Computed values

## monoclinic Cd4SeTe3 (space group Pm, No. 6), (001) biaxial strain, ε = -0.5%
PET-OMAD-S (machine-learned potential) results
remark: without LO-TO splitting
ω_max(Γ): 176 1/cm

## orthorhombic NaLiPd3O4 (space group Imm2, No. 44)
MS1 results
remark: doubtful: the cell and its end members may not have kept one structure
mixing enthalpy with respect to Immm Na2Pd3O4 and Immm Li2Pd3O4: 5.385 meV atom⁻¹

## hexagonal Hf2N2Se (space group P63/mmc, No. 194)
DFT-HSE06 results
theoretical band-gap energy: 1.47 eV

## cubic Mn2CoSn (space group F-43m, No. 216), under uniaxial strain of -1.2% in the [111] direction
HSE03 results
theoretical band-gap energy: 0.00 eV